With HSE06 ΔSCF on r2SCAN geometries, we obtain for a Pb_In center in bixbyite indium sesquioxide (space group Ia3̄) (charge +1, on the In site with 6 O at 2.13 to 2.23 Å, atom: O with 1 Pb at 2.14 Å and 3 In at 2.21 to 2.26 Å, 2.1 Å from the defect) (remark: such values missed their lab check) a core-level O 1s binding-energy shift (relative to the perfect crystal) of 0.66 eV.
With PBEsol ΔSCF on HSE06 geometries, we obtain for an O atom (bonded to 1 Si at 1.59 Å and 1 Hf at 2.01 Å with an angle of 146°; 1.3 Å into the amorphous SiO2 from the interface) in a stack of layer of (001)-oriented m-HfO₂ with an amorphous SiO₂ underlayer (remark: atoms' shifts narrowly missed their lab check; one small model of the interface; includes this model's interface dipole) a core-level O 1s binding-energy shift (relative to the mean line inside the monoclinic HfO2) of -0.01 eV, an initial-state part of the O 1s shift (relative to the mean line inside the monoclinic HfO2) of -0.83 eV and a final-state (screening) part of the O 1s shift (relative to the mean line inside the monoclinic HfO2) of 0.82 eV.